First-principles data

r2SCAN+rVV10//rev-vdW-DF2 predicts that the bond-breaking step N2H4* → NH2NH* + H* on fluorine-precovered molybdenum (110), 7.1 F nm⁻² (lateral cell area: 1.12 nm²) (remark: the same calculation in rev-vdW-DF2 missed its lab check on clean surfaces' barriers; the layer rearranges into a higher form than its reference, and a lower one may exist) has an intrinsic activation energy of the surface step, from the adsorbed reactant of 0.91 eV, a reverse activation barrier from the separately adsorbed products of 1.68 eV and a coverage-induced shift of the transition-state energy from its clean-surface value, both relative to the gas phase of 0.12 eV. optB88-vdW//rev-vdW-DF2 gives the surface reaction CH2C(C)CC(CH)CH_ads → CH2C(C)CCCH_ads + CH_ads over Ru(10-15) (remark: the same calculation in rev-vdW-DF2 missed its lab check) an intrinsic activation energy of the surface step, from the adsorbed reactant of 0.66 eV.